Ge-centred dangling bond with Si₂Ge back-bonds near the SiO₂/Si₀.₂₅Ge₀.₇₅(001) interface with Si₀.₂₅Ge₀.₇₅ at its own relaxed lattice constant, 0.9 Å into the Si0.25Ge0.75 from interface 1, total charge 0, reaction: Ge-H + HF → Ge-F + H2 by HISS (remark: one path at one site in one model; an end point may not be fully relaxed; not checked against measurements) -> energy barrier from the initial state to the transition state 2.03 eV, activation energy for the reverse reaction, Ea,r 1.08 eV, ΔE = E_final − E_initial 0.95 eV
•Si≡Si3 defect near the HfO₂/Si(001) interface, 0.7 Å into the Si from interface 2, the lower (001) face of Si against HfO2, total charge 0, reaction: Si-H + H2O → Si-OH + H2 by r2SCAN (remark: one path at one site in one model; an end point may not be fully relaxed; more than one step, with one saddle converged; not checked against measurements) -> energy barrier from the initial state to the transition state 0.75 eV
regular O atom near the interface of SiO2 on Si0.75Ge0.25(001) strained to Si, 0.3 Å into the Si0.75Ge0.25 from interface 1, total charge +1, reaction: H in a bond of the channel → H on the interface's O by HSE06 (remark: one path at one site in one model; more than one step, with one saddle converged; not checked against measurements) -> energy barrier from the initial state to the transition state 1.70 eV, activation energy for the reverse reaction, Ea,r 1.53 eV
regular O atom near the interface of Al2O3 on cation-terminated In0.5Ga0.5As(001), 1.0 Å into the amorphous Al2O3 from interface 1, the upper cation-terminated (001) face of In0.5Ga0.5As against Al2O3, total charge +1, reaction: H in a bond of the channel → H on the interface's O by r2SCAN (remark: one path at one site in one model; not checked against measurements) -> energy barrier from the initial state to the transition state 0.29 eV, activation energy for the reverse reaction, Ea,r 1.32 eV, ΔE = E_final − E_initial -1.03 eV
near-interface Ga dangling bond with three N back-bonds at Al₂SiO₅/GaN(0001), 0.9 Å into the GaN from interface 1, the Ga face, (0001), of GaN against Al2SiO5, total charge 0, reaction: Ga-H + H′2 → Ga-H′ + HH′ by r2SCAN (remark: one path at one site in one model; not checked against measurements) -> energy barrier from the initial state to the transition state 0.94 eV, activation energy for the reverse reaction, Ea,r 0.66 eV, ΔE = E_final − E_initial 0.27 eV
V_O near the interface of SiO₂ on Si₀.₅Ge₀.₅(001), Si₀.₅Ge₀.₅ lattice-matched in plane to Si, 2.0 Å into the amorphous SiO2 from interface 1, total charge 0, reaction: Si-Si + HF → Si-F + H-Si by HISS (remark: one path at one site in one model; an end point may not be fully relaxed; the climb out of an intermediate well exceeds this barrier; more than one step, with one saddle converged; not checked against measurements) -> energy barrier from the initial state to the transition state 1.19 eV
an O vacancy near the interface of SiO2 on Si(110), 5.0 Å into the amorphous SiO2 from interface 1, total charge 0, reaction: Si-Si + a free H atom → Si• + H-Si, or a bridge of H by r2SCAN+rVV10 (remark: one path at one site in one model; not checked against measurements) -> energy barrier from the initial state to the transition state 0.95 eV, activation energy for the reverse reaction, Ea,r 2.41 eV, ΔE = E_final − E_initial -1.46 eV
regular near-interface Ge–Ge bond in GeO₂/Ge(001) model 2, 0.0 Å into the Ge from interface 1, total charge 0, reaction: Ge-Ge + H2 → Ge-H + H-Ge by r2SCAN (remark: one path at one site in one model; not checked against measurements) -> energy barrier from the initial state to the transition state 2.13 eV, activation energy for the reverse reaction, Ea,r 1.59 eV, ΔE = E_final − E_initial 0.54 eV
an In dangling bond (backed by two P and one O) near the interface of Al2O3 on In-terminated InP(001), 0.4 Å into the InP from interface 2, the lower cation-terminated (001) face of InP against Al2O3, total charge +1, reaction: In-H + H in a bond of the channel → bare In + H2 by HISS (remark: one path at one site in one model; the bonds that change differ from those named; the reactants have a lower arrangement; not checked against measurements) -> energy barrier from the initial state to the transition state 0.81 eV
N vacancy near the interface of Si₃N₄ on polar Al₀.₂₅Ga₀.₇₅N surfaces, 3.9 Å into the Al0.25Ga0.75N from interface 1, the metal face, (0001), of Al0.25Ga0.75N against Si3N4, total charge +1, reaction: the N vacancy + H2 → 2 H on its cations by HSE06 (remark: one path at one site in one model; not checked against measurements) -> energy barrier from the initial state to the transition state 0.18 eV, activation energy for the reverse reaction, Ea,r 2.32 eV, ΔE = E_final − E_initial -2.14 eV
N vacancy near the interface of SiO₂ on polar Al₀.₂₅Ga₀.₇₅N surfaces, 0.7 Å into the Al0.25Ga0.75N from interface 2, the N face, (000-1), of Al0.25Ga0.75N against SiO2, total charge +2, reaction: H in the N vacancy → the vacancy + H on a nearby anion by HSE06 (remark: one path at one site in one model; may include a change elsewhere in the stack; not checked against measurements) -> energy barrier from the initial state to the transition state 1.53 eV
C dangling bond back-bonded to three Si atoms near the interface of SiO₂ on the polar faces of 4H-SiC (model 3), 0.8 Å into the 4H-SiC from interface 2, the C face, (000-1), of 4H-SiC against SiO2, total charge +1, reaction: C-H + H on an anion → bare C + H2 by HISS (remark: one path at one site in one model; an end point may not be fully relaxed; the same calculation in HSE06 missed its lab check) -> energy barrier from the initial state to the transition state 2.63 eV, activation energy for the reverse reaction, Ea,r 0.15 eV, ΔE = E_final − E_initial 2.49 eV